Computed values

PBEsol+DMFT gives the neutral V<sub>Ru</sub> defect in SnIrRuMg (F-43m) (simulation box of 32 atoms) a long-time d-shell moment in the paramagnet (maximum over sites) of 0.265 μ_B and a largest instantaneous d-shell magnetic moment of 1.380 μ_B.